{"compound": "CaAuSb", "space_group": "No. 186", "method": "r2SCAN+rVV10", "shear modulus [GPa]": 31, "Young's modulus (Y) [GPa]": 78}